DFT results

PBEsol run on NiPt2Cu3 (Pmmm) finished: heat of formation = -0.08 eV/atom
BEEF-vdW run on MgS (P42/mnm) finished: heat of formation = -1.51 eV/atom [experimental value: MgS (Fm-3m): formation enthalpy -346 kJ/mol (298.15 K)]